First-principles data

Calculations on a Ga atom (bonded to 4 O; 3.16 Å from the defect) at interstitial H (charge -1; as H on metal; nearest metals Zn at 1.6 Å, Zn at 1.9 Å, In at 2.5 Å, Zn at 2.7 Å and In at 2.8 Å) in a-InGaZnO4 cooled at a rate of 3 × 10¹² K/s with HSE06 on r2SCAN geometries (remark: such values missed their lab check; a learned potential made the glass; usually not the lowest form at this charge; includes a lasting rearrangement of the glass) yield a quadrupole interaction constant C_Q of the ⁷¹Ga nucleus of 11.2 MHz.